crystal & system & functional & remark & base-10 logarithm of the uptake rate on Ir(111) relative to HfO$_{2}$ at 150 °C & base-10 logarithm of the uptake rate on Ir(111) relative to HfO$_{2}$ at 250 °C & base-10 logarithm of the uptake rate on Ir(111) relative to HfO$_{2}$ at 350 °C \\
\hline
clean Ir(111) compared with amorphous HfO$_{2}$ with an OH density of 6.7 nm⁻² & initial uptake of tetrakis(dimethylamido)hafnium with no inhibitor, precursor supplied at 10 Pa & transition-state theory on rev-vdW-DF2//r²SCAN+rVV10 (no better than guessing on published processes) & this method missed its lab check on sticking probabilities; first steps on ideal surfaces, not a film's selectivity; one patch of a glass that a learned potential made; this approach missed its lab check on selectivity; uptake on Ir(111) may be too high & 0.0 & 0.0 & 0.2 \\